## BTe [Fmm2]
SevenNet-0+D3(BJ) (machine-learned potential) results
remark: doubtful: it relaxed to a cell whose proportions differ from the given one's by over 8%
V/N: 19.2 Å³/atom

## BaSrGa4O8 [P-31m]
r2SCAN results
crystallographic density D_x: 5.145 g/cm3
nearest-neighbor distance averaged over all atoms: 1.967 Å
unit-cell edge length a: 5.382 Å
c-axis lattice parameter: 8.128 Å
average distance from Ga to its 4 nearest neighbors: 1.839 Å

## Ga2AgZr [P4/mmm], +3% equibiaxial strain in (001)
r2SCAN results
V/N: 18.1 Å³/atom

## ordered Sn0.5Ge0.5S [Pm]
rVV10 results
V/N: 24.6 Å³/atom

## ordered In0.5Al0.5P0.5Sb0.5 [Pmm2], (001) in-plane biaxial strain of -3%, no out-of-plane cell relaxation
r2SCAN results
nearest-neighbor distance averaged over all atoms: 2.476 Å
min. P–1NN distance: 2.387 Å
longest P bond length in the first coordination shell: 2.539 Å

## Ti5NbC6 [P-3m1], uniaxial strain ∥ [0001]: +3%, transverse dimensions constant
PET-MAD-S 1.6 (machine-learned potential) results
energy relative to the unstrained structure: 12.93 meV/atom
uniaxial stress σ (positive in tension): 13.26 GPa

## MoPd5 [P-62m]
PBEsol results
elastic constant C33: 398.6 GPa
elastic constant C44: 40.42 GPa
ħω_p (directional average): 3.107 eV
free-carrier plasma energy in the ab plane: 3.119 eV
unscreened plasma frequency along c: 3.084 eV
direction-averaged ρλ: 12.63 10⁻¹⁶ Ω m²

## Ti3N2 [R3m]
HSE06 results
density of states within about 0.2 eV of the Fermi energy: 0.341 states/eV per atom